First-principles data

1. FeF2 (Pa-3), Cu substituting for Fe, 1 in 16: DFT-PBEsol calculated gap between filled and empty levels 0.000 eV
2. monoclinic SrMg9Y2 (C2/m): DFT-PBEsol lattice constant a 10.51 Å, lattice constant b 6.074 Å, lattice constant c 10.48 Å
3. Cs2LiFeCl6, (110) film, ~14 Å thick, outermost Cl replaced by F: DFT-HSE06 ionization energy 7.49 eV
4. monoclinic GaAlPSb (Pm), tin dopant on an aluminum site (site 1 of 3), substituted fraction x = 1/12: r2SCAN-L (remark: doubtful: it includes the strain energy of another functional's geometry) substitution energy 1.79 eV
5. cubic HfPdAgIn(110) (F-43m), 7.0 Å thick film: DFT-PBEsol surface energy 1.48 J/m2
6. monoclinic TiMoGe4 (C2/m), zirconium dopant on a titanium site, substituted fraction x = 1/6: GAM (remark: doubtful: it includes the strain energy of another functional's geometry) substitution energy 0.23 eV
7. monoclinic Ti4Zr2C5 (C2/m): optB88-vdW density of states within about 0.4 eV of the Fermi level 0.481 states/eV per atom
8. orthorhombic MgZr3Ir2NiGa2 (Amm2): SevenNet-0 (machine-learned potential) shear modulus (Hill average) 21.46 GPa, Young's modulus (Hill average) 60.75 GPa, highest zone-centre vibration of the computed cell 269.3 cm⁻¹, Poisson's ratio (Hill average) 0.415, longitudinal speed of sound in a polycrystal 3.995 km/s, transverse speed of sound in a polycrystal 1.519 km/s
9. triclinic Sc2BiSbTe6 (P1), titanium dopant on a scandium site (site 2 of 2), substituted fraction x = 1/6: HSE06+D3(BJ) (remark: doubtful: it includes the strain energy of another functional's geometry) substitution energy 1.66 eV
10. monoclinic Y2Zr2N3(001) (C2/m), 11.1 Å thick film: DFT-PBEsol density of states within about 0.2 eV of the Fermi level 0.691 states/eV per atom
11. Mn2CoAl (F-43m), Hg substituting for Al, 1 in 8: DFT-PBEsol (remark: doubtful) net spin moment of the cell 15.1 μB, largest spin moment on one atom 2.587 μB
12. TiVC (I-4m2), (100) surface, 6.2 Å film: WC (remark: doubtful: it includes the strain energy of another functional's geometry) surface energy 2.35 J/m2
13. tetragonal Y5SnS4 (I4/m): DFT-HSE06 calculated band gap 0.00 eV
14. RhNi3Si2 (Pmc21), (110) surface, 9.6 Å film: DFT-PBEsol calculated band gap 0.00 eV
15. tetragonal V3Te2 (I4/mmm), sheet, number of layers: 2: HSE06+D3(BJ) work function 4.08 eV
16. SbSeCl (R-3m), sheet, 2 layers: TASK ionization energy 6.00 eV
17. rhombohedral La2SnI2 (R-3m), bismuth dopant on a lanthanum site, substituted fraction x = 1/14: r2SCAN+D3(BJ) substitution energy 2.19 eV
18. rhombohedral W2Co3Ni3(10-10) (R32), 9.7 Å thick film: DFT-HSE06 (remark: doubtful: the cells may be in different spin or electronic states, so their differences needn't come from the stated change) density of states within about 0.2 eV of the Fermi level 0.442 states/eV per atom
19. TiMoSe4 (C2/m), sheet, 1 layer: HSE03 calculated band gap 0.00 eV
20. RbTl3I4 (Cmmm), neutral Tl-on-Rb antisite, 32-atom cell, from the pure elements: r2SCAN-L (remark: doubtful: it includes the strain energy of another functional's geometry) defect formation energy 1.71 eV
21. elpasolite Rb2NaAlF6 (Fm-3m), As substituting for Al, 1 in 4: DFT-r2SCAN substitution energy 7.82 eV
22. MgZrSc5Sn (Amm2): DFT-PBEsol energy of formation -0.22 eV/atom
23. ZrTiSnS6, neutral tin-on-titanium antisite defect in a sheet, calculated in a cell of 36 atoms: HISS ionization energy 7.49 eV
24. trigonal HfNbTe4 (P-3m1), tantalum dopant on a niobium site, substituted fraction x = 1/4: DFT-r2SCAN (remark: doubtful: it includes the strain energy of another functional's geometry) substitution energy 0.33 eV